Computed values

LaZrAs2 [R-3m] | DFT-PBEsol | minimum optical phonon frequency ω_min at the Γ point (imaginary modes negative): 118.8 cm-1 | basal-plane ρe-ph at 300 K: 24.25 micro-ohm cm | ρc (phonon-limited, 300 K): 25.85 micro-ohm cm | electron-phonon mass enhancement parameter λ: 0.330 | electron mean free path λ (300 K): 6.900 nm
Rb2ThCl4IBr [Cm], on the lattice of Cs2ThCl4IBr | DFT-HSE06 | average nearest-neighbor distance: 2.926 Å | mean first-shell distance at the Rb site: 3.950 Å
1T-TiSe2 [P-3m1] | MVS | electronic DOS in a window of about ±0.4 eV centered on the Fermi energy: 0.276 states/eV per atom
Zn2HgBiI3 [Pm] | DFT-HSE06 | heat of formation: -0.43 eV atom⁻¹
Hf2SiO [P63/mmc], +1.5% biaxial strain in the (0001) plane | SG4 | minimum optical phonon frequency ω_min at the Γ point (imaginary modes negative): 61.19 cm-1
Al3PAsSb [Imm2] | DFT-r2SCAN | directionally averaged hole effective mass (harmonic mean): 0.271 m_0
Zn5S2Se2Te [R3m] | DFT-r2SCAN (remark: without LO-TO splitting) | maximum zone-center phonon frequency (no LO-TO splitting): 330 cm-1
BaSnS3 [C2/m] | HSEsol | computed minimum direct energy gap: 1.545 eV